* Co₂HfB₂ (I4/mmm): r²SCAN a 3.437 Å, c-axis lattice parameter 8.468 Å, density ρ 10.56 g/cm3, average nearest-neighbour interatomic distance 2.136 Å, shortest interatomic distance 1.972 Å
* GaCdZnLiSe₄ (I4̄): MACE-MPA-0 (machine-learned potential) v_t (polycrystal) 1.991 km/s, Debye temperature derived from elastic moduli 225.1 K
* Nb4CuNiAl6 (P2/m): r²SCAN volume 15 Å³ per atom
* TaFePt2 (I4/mmm), (100) surface, 5.7 Å film: HISS (remark: doubtful: it includes the strain energy of another functional's geometry) γ_surf 2.6 J/m2
* ZnRh₂B (P2₁/m): HSE06 DOS near E_F (about ±0.4 eV) 0.250 states/eV per atom
* Al₂Ta₂Hf (P4/mbm), (1 0 1) facet, 10.8 Å film: HISS theoretical band-gap energy 0.0 eV
* Ba2ZrPdO6 (Fm-3m): r²SCAN theoretical largest E_g near the Fermi energy 1.463 eV, theoretical energy of the lowest unoccupied state relative to the highest occupied state 1.463 eV
* SnGe₃Si₂N₈ (C2/m), neutral v_Ge (6-fold site), 28-atom cell: PBEsol+D3(BJ) (remark: doubtful: the moment doesn't fit the electron count, so bands are partly filled on this k-mesh) theoretical largest E_g near the Fermi energy 0.835 eV, theoretical energy of the lowest unoccupied state relative to the highest occupied state 0.000 eV
* ordered Zr₀.₅Ti₀.₅Ag₄ (C2/m): LDA volume 16 Å³ per atom
* Ir₂RuWO₈ (Cmm2), neutral v_O (site 2 of 4), 24-atom cell: LDA DOS near E_F (about ±0.4 eV) 0.510 states/eV per atom
* Cd5HgSe3Te3 (P3m1), I substituting for Se (site 1 of 3), 1 in 9: GGA-PBEsol theoretical energy of the lowest unoccupied state relative to the highest occupied state 0.000 eV
* Al₂CoFe (Pmma): r²SCAN a 4.037 Å, lattice parameter b 2.813 Å, c-axis lattice parameter 8.051 Å
* Pt₃Ba₂ (Cmce), (1 1 0) facet, 4.9 Å film: HSE06 (remark: doubtful: it includes the strain energy of another functional's geometry) γ_surf 0.9 J/m2
* AlCu₄Y₅ (P4/mmm): PET-OMat-S (machine-learned potential) shear modulus (VRH average) 32.04 GPa, E_Hill 82.93 GPa, elastic stiffness c11 101.4 GPa, elastic stiffness c12 48.38 GPa, elastic stiffness c13 53.01 GPa, elastic stiffness c33 93.12 GPa
* InTiHf₂N (P4/mmm): r²SCAN a 4.523 Å, c-axis lattice parameter 4.063 Å
* BaNiCu2 (R-3m): GGA-PBEsol elastic stiffness c13 20.41 GPa, elastic stiffness c33 105.6 GPa, elastic stiffness c44 8.64 GPa, VRH Poisson's ratio 0.334